Simulation summary

optB88-vdW//rev-vdW-DF2 gives AlF adsorbed on the Ru(0001) surface (remark: the same calculation in rev-vdW-DF2 missed its lab check) an adsorbate binding energy (negative = attractive) of -2.84 eV and a formation energy relative to Al(s), HF(g) and H2(g) of -2.99 eV.

r²SCAN on r²SCAN+rVV10 geometries gives a Cl atom (in Cl3Ti; bonded to Ti, and to Mo of the surface) of the adsorbed product of the step TiCl4 → TiCl3* + Cl* on Mo(110)-(2×1)-O (θ = 1/2, 3-fold hollow sites) (coverage = 0.89/nm2) (remark: the product may have lower forms) a Cl Bader charge (ground state) of -0.59 e, a final-state Bader charge of Cl, including the core-hole charge of -0.04 e and a Bader electrons gained by the adsorbate upon core-hole creation (overestimates the charge transfer) of 0.61.

LAK predicts that Hg2Cd (No. 139) (crystal structure from r2SCAN) (remark: the lattice has imaginary phonons at 295 K in one or more functionals) has an average Fermi velocity of 14.0 ×10⁵ m/s.

rev-vdW-DF2 predicts that CH2NH2 adsorbed on the Al-terminated (110) surface of γ-TiAl (remark: this method missed its lab check) has a formation energy referenced to gas-phase CH4, NH3 and H2 of 0.61 eV.

transition-state theory on ωB97M-V//r²SCAN+rVV10 gives the reaction Ge-H* + SiH3Cl → Ge-SiH3* + HCl on dimerized Ge(100)-(2×1) surface saturated with one H atom per dimer atom (supercell area 1.28 nm², p_gas = 10 Pa) (remark: r2SCAN+rVV10 missed its lab check on sticking probabilities; with estimated vibrations) a common logarithm of the net per-site reaction rate in s⁻¹ at 150 °C, competition from other reactions ignored of -17.2, a common logarithm of the net per-site reaction rate in s⁻¹ at 250 °C, competition from other reactions ignored of -13.6, a common logarithm of the net per-site reaction rate in s⁻¹ at 350 °C, competition from other reactions ignored of -11.1 and a common logarithm of the net per-site reaction rate in s⁻¹ at 450 °C, competition from other reactions ignored of -9.2.

ωB97X-D3(BJ) gives gaseous HfEtCl3 (name: trichloro(ethyl)hafnium) a Hirshfeld charge of the hafnium atom of 0.68 e, a Hirshfeld fragment charge of C2H5 of -0.14 e and a partial charge per Cl atom (Hirshfeld) of -0.18 e.

ωB97M-V//ωB97X-D3(BJ) gives gaseous ZrCpH (name: (cyclopentadienyl)hydridozirconium) (remark: not checked against measurements; a ground state's spin is unsure) an electron affinity E(optimized neutral) − E(optimized anion) of 0.45 eV and a vertical detachment energy (VDE) of the anion of 0.44 eV.

PBE0-D3(BJ)/SMD//B3LYP-D4 with 12 explicit outer waters gives the ligand exchange [Zr(C2H3O2)(OH)3(H2O)2] + C2H4O2 → [Zr(C2H3O2)2(OH)2(H2O)] + 2 H2O in water (ligand, in any protonation state: acetate) (remark: not checked against measurements, and ωB97M-V/SMD's mean absolute error on binding constants is 1.8 log units) a log K at 25 °C of 1.6.

ωB97M-V/C-PCM//B3LYP-D4 predicts that the Ge(SiH3)(OH)2-H + HO2⁻ reaction (Ge-H oxidation in water, cluster model of SiGe) (explicit solvation by 3 extra H2O, etchant conc. 1 M, nonconcerted oxidation, alternate mechanism to the lowest found) (remark: this method missed its lab check; probably too high, as this functional overestimates saddles with a long O-O bond; ωB97M-V's barriers for Ge and SiGe are far above those from measured etch rates) has an overall free-energy barrier ΔG‡ (25 °C, largest climb from the reactants or any earlier minimum) of 96.8 kJ mol⁻¹.

HSE06-D3//r²SCAN+rVV10 gives MoO2Cl2 on the (100)-(2×1) face of diamond with one H per dimer atom (non-dissociative adsorption, θ = 0.99 nm⁻²) (remark: not checked against measurements) an electronic adsorption energy ΔE_ads, exothermic negative of -0.46 eV.

HSE06 on r²SCAN geometries predicts that an O atom (of a hydroxyl; neighbours Zn at 2.02 Å (which has 4 O), Zn at 2.14 Å (3 O), In at 2.16 Å (5 O); H at 0.984 Å; 0.98 Å from the defect) at interstitial H (charge -1; as a hydroxyl; nearest metals Ga at 2.5 Å, Zn at 2.6 Å, Zn at 2.6 Å, In at 2.6 Å and Zn at 2.7 Å) in amorphous indium gallium zinc oxide with an atomic ratio of In:Ga:Zn = 1:1:4 (remark: such values missed their lab check; a learned potential made the glass; it may ionize in a larger cell; metals trap two of the electrons, and in HSE06 such forms are almost never as stable as charge +1) has a ¹⁷O quadrupolar coupling constant C_Q of -5.58 MHz and a ηQ of 0.62.

r²SCAN+rVV10 gives an anatase TiO2 supercell of 8 formula units with 1 Sc substituting for Ti and 1 F for O (lowest arrangement found, stress-free, space group Cmm2, the ideal anatase cell's axes a ≤ b) (remark: this method missed its lab check) a polar soft-mode frequency ωSM along a of 71 1/cm, a wavenumber of the soft transverse optical phonon polarised along b of 128 1/cm, an ω_soft (E ∥ c) of 354 1/cm, a proportion of the ionic dielectric response along a arising from the soft phonon of 0.11, a ratio of the soft-mode dielectric strength to the ionic permittivity along b of 0.11 and a soft-mode dielectric strength normalised to the sum over all polar phonons (E ∥ c) of 0.57.

transition-state theory on HSE06-D3(BJ)//r²SCAN+rVV10 gives the reaction O-H* + HfCp2Me2 → O-Hf(C5H5)2Me* + CH4 (HfCp2Me2 = bis(cyclopentadienyl)dimethylhafnium) at a full inhibitor layer of butylphosphonic acid (bound by BuPO3H2 + OH* → PC4H10O3* + H2O; 3.4 per nm²) on OH-terminated amorphous SiO2 (4.1 OH nm⁻²) (supercell area 1.45 nm², p_gas = 10 Pa) (remark: not checked against measurements; from a constrained structure, not a true saddle; one patch of a glass that a learned potential made; the slab has a lower form; with estimated vibrations) a log10 of the rate constant from the adsorbed state in s⁻¹ at 250 °C of -21.8.

rev-vdW-DF2 gives Cl_ad on the Co/Si-terminated (100) facet of CoSi a shortest adsorbate-to-substrate Cl–Si bond distance of 2.25 angstrom and a shortest adsorbate-to-substrate Cl–Co bond distance of 2.38 angstrom.

rev-vdW-DF2 predicts that Si(CH3)2(OH) adsorbed on W(110) (remark: this method missed its lab check) has a formation energy with CH4(g), SiH4(g), H2O(g) and H2(g) as reference species of -1.99 eV.

LC-ωPBE-D3(BJ)/SMD//B3LYP-D4 with no outer waters predicts that the aqueous conversion of [Nb(O2)3(H2O)]⁻ (roughly capped octahedral, singlet, ligand bound by 6 O) to [Nb(HO2)(O2)2(OH)]⁻ (pentagonal pyramidal, singlet, ligand bound by 5 O, protonated at O) (balanced by liquid water; ligand, in any protonation state: peroxide) (remark: not checked against measurements) has a standard ΔG at 25 °C of 16.5 kJ mol⁻¹.

ωB97M-V/SMD//B3LYP-D4 with no outer waters predicts that aqueous [Ru(CH4N2S)(H2O)5]³⁺ (octahedral, doublet, ligand bound by 1 S; ligand, in any protonation state: thiourea) has a Wiberg bond index between Ru and the ligand S atom of 0.89, a smallest Wiberg bond order among the Ru–OH2 bonds of 0.27 and a Ru–H₂O Wiberg bond order (highest value) of 0.37.

r²SCAN predicts that the 13 O atoms (those within 4 Å of the defect) at an O vacancy (charge +2; the missing O was bonded to 3 In; nearest metals In at 1.9 Å, In at 2.1 Å, In at 2.6 Å, Zn at 2.9 Å and Zn at 3.3 Å) in a-InZnO (In:Zn = 1:1) (remark: not checked against measurements; a learned potential made the glass; without the cell's charged background, about 0.2 eV higher per unit of positive charge) has an average defect-induced change in the initial-state O 1s binding energy of the same atoms of 0.03 eV.

transition-state theory on rev-vdW-DF2//r²SCAN+rVV10 (no better than guessing on published processes) predicts that the initial uptake of (2,4-dimethylpentadienyl)(ethylcyclopentadienyl)ruthenium after the inhibitor pyridine (100 Pa; a full layer wherever it stays) on bare TiN(100) versus amorphous SiO2 with 4.1 OH per nm² (precursor supplied at 10 Pa) (remark: this method missed its lab check on sticking probabilities; first steps on ideal surfaces, not a film's selectivity; one patch of a glass that a learned potential made; the limits are for a further step that takes 1 s or no time; the slab has a lower form; this approach missed its lab check on selectivity; uptake on SiO2 is rough; uptake on TiN(100) may be too low) has a lower-bound estimate of the decadic logarithm of the uptake-rate ratio of TiN(100) to SiO2 at 150 °C of -88.9 and an upper limit of the base-10 logarithm of the uptake rate on TiN(100) relative to SiO2 at 150 °C of -79.4.

ωB97X-D3(BJ) gives gaseous S(O)H⁻ (singlet, anion of: hydridooxosulfur) a S–O distance of 1.573 angstrom, a S–H distance of 1.373 angstrom and a H–S–O interatomic angle of 106 °.

r²SCAN predicts that Li2Sb (P-62c) (r2SCAN structure) has an a-axis ρ₀λ figure of merit in the constant-mean-free-path approximation of 333 ×10⁻¹⁶ Ω m², a product of bulk resistivity and electron mean free path for current along c, with constant mean free path of 21.4 ×10⁻¹⁶ Ω m² and a ρλ (constant λ, from direction-averaged σ) of 56.9 ×10⁻¹⁶ Ω m².

r²SCAN predicts that N on O's site next to O on N's site in Si2N2O (Cmc21) (charge 0, C1 symmetry, local vibrational mode: the highest of 2, an asymmetric Si-N-Si stretch) (remark: its lab check passed, but had no case like this) has a harmonic wavenumber ν̃ of 1356 1/cm, a harmonic frequency ω with nitrogen-15 substituted for the defect's nitrogen-14 atom of 1322 1/cm and an ω_harm (²⁸Si → ³⁰Si at one Si 1.59 Å from defect N) of 1350 1/cm.

HSE predicts that t-Hf0.5Zr0.5O2 (space group P42/nmc) with uncompensated vacancies on 3.12% of the O sublattice (0 GPa, Hf16Zr16O62 quasirandom supercell, single configuration) (remark: not checked against measurements) has a mean electronic dielectric constant of 4.97.

r²SCAN gives an interstitial Cu atom complexed with C incorporated on the O sublattice (Cu_i–C_O) in monoclinic HfO2 (No. 14) (charge 0, at a 4-fold site of O, C1 symmetry, atom: the defect's C, with 1 Cu, 4 Hf and 4 O as neighbours) a single-atom spring constant k_max along the stiffest direction with all other atoms clamped of 26.6 eV/Å², a self-force constant along the middle principal axis with the rest of the lattice frozen of 19.1 eV/Å² and a smallest eigenvalue of the on-site force-constant matrix with all other atoms held fixed of 12.0 eV/Å².